With optB88-vdW//r2SCAN+rVV10, we obtain for the reaction Hf(NMe2)4 → C8H23HfN4* + H* (by C-H scission, on the surface's metal atoms; Hf(NMe2)4 = tetrakis(dimethylamido)hafnium) at a full inhibitor layer of 3-hexyne (bound by hexyne → C6H9* + ½ H2; 2.8 per nm²) on bare TiN(100) (1.78 nm² cell) (remark: not checked against measurements; from a constrained structure, not a true saddle) a transition-state energy relative to the separated reactants of 0.67 eV and a transition-state destabilization by the inhibitor (positive if raised), inhibited minus uninhibited surface at their respective best sites of 2.45 eV. Calculations on an adlayer of SiH3 on Si-terminated Mo3Si(110) (1.35 nm² cell) with r2SCAN+rVV10//rev-vdW-DF2 (remark: not checked against measurements; at best metastable in rev-vdW-DF2) yield a mean reaction energy per adsorbate for forming the adlayer from SiH4(g) and H2(g), at 8.9 nm⁻² of -0.29 eV. Calculations on W substituting for B in c-BN with DFT (r2SCAN) (remark: this charge state isn't settled) yield a tungsten Bader net charge at a total defect charge of -1 of 1.30 e. With harmonic transition-state theory on rev-vdW-DF2, we obtain for the reaction SiI* → I* + Si* on Si-terminated TiSi(210) (axes b < c < a) (remark: this method missed its lab check on barriers) a log10 of the forward rate coefficient in s⁻¹ at 200 °C of 10.7, a log10 of the forward rate coefficient in s⁻¹ at 300 °C of 11.0, a log10 of the forward rate coefficient in s⁻¹ at 400 °C of 11.2 and a log10 of the reverse rate coefficient in s⁻¹ per surface site at 300 °C, for unit coverages of the reacting species of 9.0. With RPBE//rev-vdW-DF2, we obtain for SiClI* → SiCl* + I* on the Si-terminated CoSi2(111) surface (remark: the saddle has no imaginary mode on a rigid slab) a transition-state energy relative to the adsorbed reactant of 0.35 eV. Calculations on Al/Co-terminated CoAl(110) with one Co atom 4.1 Å below the surface replaced by Zn with RPBE on rescaled rev-vdW-DF2 geometries (remark: the same calculation in rev-vdW-DF2 missed its lab check on pure metals) yield a Zn-for-Co substitutional energy E_subst (reference states: pure solid Zn, pure ferromagnetic solid Co) of 1.65 eV. With rev-vdW-DF2, we obtain for SiHF3* → SiHF2* + F* on Ir(211) (remark: it probably has a faster way to split; DFT didn't follow the whole path) a r(Si···F) of the scissile bond in the transition structure of 2.67 Å, a magnitude of the imaginary vibrational wavenumber at the saddle point, slab kept rigid of 76 cm^-1, a net atomic Bader charges summed over the adsorbate in the transition state of -0.23 e and a ZPE difference between transition state and initial state of -0.05 eV. Calculations on interstitial Hf in monoclinic HfO2 (space group P21/c) (net spin 1 μB at charge +3 and 0 μB at charge +2) with DFT (r2SCAN) (remark: such barriers missed their lab check, and real ones can be far lower) yield an E_b,n (classical, CC diagram, q = +3 before capture) of 0.31 eV and a Marcus barrier height for electron trapping at the defect with charge +3 of 0.17 eV. Calculations on the Mn + Fe system (two neutral atoms in free space) (zero of energy at infinitely separated atoms, lowest electronic state obtained) with scalar-relativistic LDA (remark: not checked against measurements) yield an interaction energy ΔE_int at 1.8 Å of -1.930 eV, an interaction energy ΔE_int at 2 Å of -1.792 eV and an interaction energy ΔE_int at 2.2 Å of -2.008 eV. Calculations on the La + Ir system (two neutral atoms in free space) (lowest electronic state located, positive if the negative end points away from Ir) with scalar-relativistic r2SCAN yield a dipole moment at a separation of 1.5 Å of -5.74 D, a dipole moment at a separation of 1.6 Å of -5.77 D, a dipole moment at a separation of 1.8 Å of -5.92 D and a dipole moment at a separation of 2 Å of -6.29 D. With r2SCAN+rVV10, we obtain for a surface Co atom (bonded to 9 Co, and to I of the adsorbate; 0.1 Å above the adsorbate-free surface's top heavy atom; one of 3 alike) beside reacted EtI (split into C2H5 (on Co) and I (on Co)) on bare Co(0001) (coverage 1.19 per nm²) (remark: other products may be lower) a minimum Co–Co bond length of 2.41 Å, a d_max(Co–Co) of 2.54 Å and a d(Co–I_ads) of 2.65 Å. With r2SCAN ΔSCF on r2SCAN+rVV10 geometries, we obtain for a surface Cu atom (bonded to 9 Cu, and to Cl of the adsorbate; level with the adsorbate-free surface's top heavy atom; one of 6 alike) beside intact adsorbed MoOCl4 on pristine Cu(111) (surface concentration Γ = 1.14 nm⁻²) (remark: its lab check passed, but had no case like this; at best metastable, as a reacted form is lower) an E_B(Cu 2p3/2) (E_F = 0, calibrated to one experimental line) of 932.64 eV, a Cu 2p3/2 chemical shift referenced to the substrate's own Cu 2p3/2 line of -0.16 eV, an initial-state term of ΔE_B(Cu 2p3/2) relative to the substrate line of -0.30 eV and a final-state term of ΔE_B(Cu 2p3/2) relative to the substrate peak of 0.14 eV. With DFT (r2SCAN), we obtain for Al on In's site near the interface of amorphous Al2O3 on amorphous In3GaZn2O8 (2.3 Å into the amorphous In3GaZn2O8 from interface 1) (remark: one site in one model; a metastable level in HSE06; the glass itself may hold the carrier; the same calculation in HSE06 missed its lab check) an ε(+2/+1) − E_VBM, a-In3GaZn2O8 of 0.00 eV and an ε(+1/0) − E_VBM, a-In3GaZn2O8 of 0.14 eV. Calculations on Al single atom + V_S(top) + V_S(bottom), same column, in free-standing 1H-TaS2 monolayer (saddle-point geometry for through-sheet diffusion) with rev-vdW-DF2 yield a sheet distortion energy (E_dist) of 2.48 eV. Calculations on an O atom (in GaHO; bonded to H and Ga) of the adsorbed product of the step (O)2GaEt* + H2O → (O)2Ga(OH)* + C2H6 (earlier: GaEt3 binds at O-H and loses Et as C2H6, then the grafted group loses Et as C2H6 to another O-H) on hydroxylated β-Ga2O3(010), with 5.8 terminal OH and 5.8 bridging OH per nm² (coverage 0.73 per nm²) with r2SCAN on r2SCAN+rVV10 geometries (remark: the product may have lower forms) yield a Bader effective charge of oxygen in the ground state of -1.26 e, a Bader atomic charge q(O) in the core-hole final state, hole charge counted of -0.80 e and an extra electrons in the adsorbate's Bader volumes with the core hole relative to the ground state (overestimate of charge transfer) of 0.24. With ωB97M-V without VV10//ωB97X-D3(BJ), we obtain for gaseous TaO(OMe) (name: methoxooxotantalum) (remark: spin-contaminated) an electric dipole moment of 2.79 D.